When unstrained CsCdF3 (perovskite (cubic), Pm-3m) is measured, the density is 5.639 g/cm³ (298 K, X-ray). With r2SCAN, we obtain for cubic perovskite CsCdF3 (space group Pm-3m) (-1% biaxial strain in the (001) plane) a theoretical density of 5.629 g/cm^3, an avg. NN distance r_NN of 2.413 angstrom, a shortest F–neighbor distance in the first coordination shell of 2.221 angstrom, a longest F bond length in the first coordination shell of 2.259 angstrom and a strain along the (001) plane normal of 0.682 %.